Q: What does r²SCAN give for GeSi7C8 (P3m1)?
A: The CBM effective mass is 0.36 m_e.

Task: estimate the PBEsol result for Sr3HfZr2O9 (P4/mmm) (-1% uniaxial strain along [001]).
Answer: CBM effective mass 0.49 m_e

Task: estimate the vdW-DF-cx result for Mg2CdZn3O6 (#8) (-1.5% uniaxial strain along [001]).
Answer: CBM effective mass 0.20 m_e

Task: estimate the PBEsol result for ZrSi3O8 (#115) (+3% biaxial strain in the (001) plane).
Answer: CBM effective mass 0.68 m_e

Task: estimate the r²SCAN+rVV10 result for ordered W0.5Mo0.5Te2 (#187) (at 3 GPa).
Answer: CBM effective mass 0.42 m_e

Q: What does mBJ give for PbHgS2 (#156)?
A: The CBM effective mass is 0.31 m_e.

Q: What does PBEsol give for CsLaMoO5 (#129) (remark: doubtful)?
A: The CBM effective mass is 9.11 m_e.

Task: estimate the rSCAN result for LaGe2TaO8 (I-4m2).
Answer: CBM effective mass 0.45 m_e

Task: estimate the LAK result for CdSnO3 (#12).
Answer: CBM effective mass 0.22 m_e

Task: estimate the LAK result for ordered In0.5Al0.5N (#8) (+1.2% uniaxial strain along [010]).
Answer: CBM effective mass 0.22 m_e

Task: estimate the PBE result for HfZr3O8 (Pmm2).
Answer: CBM effective mass 0.85 m_e

Q: What does GLLB-SC give for ordered Cd0.5Zn0.5Te (#156) (+2% biaxial strain in the (0001) plane)?
A: The CBM effective mass is 0.09 m_e.

Task: estimate the PBE+D3(BJ) result for ScSbSeTe2 (#8).
Answer: CBM effective mass 0.53 m_e

Task: estimate the r²SCAN result for K2NiF4-type Sr2SnO4 (#139).
Answer: CBM effective mass 0.36 m_e

Q: What does vdW-DF-C09 give for a 2D form of In2SbF?
A: The CBM effective mass is 0.05 m_e.

Q: What does PBEsol give for TiSiO4 (#65)?
A: The CBM effective mass is 0.81 m_e.